Simulation summary

crystal, symmetry, system, method, lattice constant a [Å], lattice constant c [Å], density [g/cm³], mean distance to the nearest neighbour [Å], shortest distance from Sn to its first shell of neighbours [Å], longest distance from Sn to its first shell of neighbours [Å]
Sr2RuSnO6, I4/m, -0.8% uniaxial strain along [001], PBEsol, 5.601, 8.052, 6.455, 2.104, 2.053, 2.058